formula	symmetry	case	theory	formation energy [eV]
AgCd2AlSe4	I-42m	neutral Se vacancy, Se-rich	r²SCAN+rVV10	2.85